- hexagonal lanthanum oxide, Y at the La position paired with Al at the La position (Y_La–Al_La), charge -1, spin 1/2, about Cs symmetry, nucleus: La with 7 O at 2.41 to 2.94 Å, 3.64 Å from the atom with the most spin, mean of 2 alike: DD-PBE0 on HSE06 geometries (remark: the isotropic part lacks core polarization) ¹³⁹La isotropic hyperfine coupling constant 15.1 MHz, axial component T of the ¹³⁹La A-tensor (A∥ = a_iso + 2T) 8.34 MHz